First-principles data

We ran DFT-r2SCAN on SiB4CO6 (F-43m) and found that its shear modulus is 226 GPa and its Young's modulus is 541 GPa.
When LuCu3O4 (Pm-3n) is calculated with r2SCAN+U, the shear modulus is 51 GPa and the Young's modulus is 140 GPa.